Computed values

crystal & case & theory & remark & ε(0/-1) − E$_{VBM}$, a-Si$_3$N$_4$ [eV] & thermodynamic transition level (0/-1), energy below the conduction band minimum of amorphous Si$_3$N$_4$ [eV] & ε(0/-1) − E$_{VBM}$, a-SiO$_2$ [eV] & thermodynamic transition level (0/-1), energy below the conduction band minimum of amorphous SiO$_2$ [eV] \\
\hline
Si dangling bond (backed by three N) near the interface of SiO2 on Si3N4 & 6.8 Å from interface 1 on the amorphous Si$_3$N$_4$ side & HSE06 & one site in one model; a metastable level; a nearby site is lower; a lower state of another sort isn't counted; this method missed its lab check & 3.26 & 1.19 & 5.67 & 1.80 \\